When the gas-phase ion-pair formation e⁻ + Zr(NH2)2(NMe2) → Zr(NH2)2⁺ + NMe2⁻ + e⁻ is calculated with PBE0-D3(BJ)//ωB97X-D3(BJ) (remark: not checked against measurements), the 0 K thermochemical limit for the reaction is 9.47 eV.

We ran ωB97M-V//ωB97X-D3(BJ) on the gas-phase dissociative electron attachment e⁻ + Sb(iPr)Cl2 → SbCl2⁻ + iPr (remark: not checked against measurements; a ground state's spin is unsure) and found that its 0 K thermochemical limit for the reaction is 0.39 eV.

We ran B2GP-PLYP-D3(BJ)//ωB97X-D3(BJ) on the gas-phase dissociative electron attachment e⁻ + AlH2(OtBu) → AlH(OtBu) + H⁻ (remark: not checked against measurements) and found that its 0 K thermochemical limit for the reaction is 2.99 eV.

We ran B2GP-PLYP-D3(BJ)//ωB97X-D3(BJ) on the electron-induced loss of a singly charged chlorine cation from gas-phase GeH2FCl leaving neutral GeH2F and 2 free electrons (remark: not checked against measurements) and found that its 0 K thermochemical limit for the reaction is 17.06 eV.